Calculated properties

With transition-state theory on optB88-vdW//r2SCAN+rVV10, we obtain for HfCl4 adsorbed on a full inhibitor layer of HCOOH (bound by HCOOH + OH* → CHO2* + H2O; 6.7 per nm²) on amorphous HfO2 with 6.7 OH per nm² (1.19 nm² cell, gas at 10 Pa) (remark: not checked against measurements; one patch of a glass that a learned potential made; with estimated vibrations) a log10 of the equilibrium fractional coverage by the intact molecule at 250 °C, ignoring reactions of -3.7. With transition-state theory on r2SCAN+rVV10, we obtain for bis(tert-butylimido)bis(dimethylamido)molybdenum adsorbed on a full inhibitor layer of aniline (bound by aniline → C6H6N* + ½ H2; 2.7 per nm²) on pristine W(110) (1.48 nm² slab cell, gas phase at 10 Pa) (remark: not checked against measurements; with estimated vibrations) a log10 of the equilibrium fractional coverage by the intact molecule at 250 °C, ignoring reactions of -6.3. With transition-state theory on r2SCAN+rVV10, we obtain for HfCl4 adsorbed on a full inhibitor layer of 3-hexyne (bound by hexyne + H* → C6H11*; 3.1 per nm²), less one molecule per cell, on O-terminated TiN(111) with 1 ML O on the sites of the next N layer and H on 1/3 of the O atoms (1.62 nm² slab cell, gas phase at 10 Pa) (remark: not checked against measurements; with estimated vibrations) a log10 of the equilibrium fractional coverage by the intact molecule at 250 °C, ignoring reactions of -8.0. With transition-state theory on HSE06-D3(BJ)//r2SCAN+rVV10, we obtain for TiI4 adsorbed on a full inhibitor layer of (dimethylamino)trimethylsilane (bound by SiMe3(NMe2) + H* → SiC3H9* + C2H7N; 2.8 per nm²), less one molecule per cell, on a-SiO$_2$ with a surface OH coverage of 4.1 per nm² (1.45 nm² slab cell, gas phase at 10 Pa) (remark: not checked against measurements; one patch of a glass that a learned potential made; the slab has a lower form; with estimated vibrations) a log10 of the equilibrium fractional coverage by the intact molecule at 400 °C, ignoring reactions of -8.4.